Calculated properties

skutterudite NiSb3 / DFT-r2SCAN / modulus of rigidity 38 GPa / E 99 GPa